Simulation summary

r2SCAN meta-GGA run on Cl substituting for Al at the Σ3 (112)[1-10] symmetric tilt grain boundary in CsCl-type RhAl, substituting on the most compressed Al site, one solute atom per 0.87 nm² (remark: not checked against measurements) finished: segregation energy from a substitutional site in bulk RhAl (negative if bound) = -0.14 eV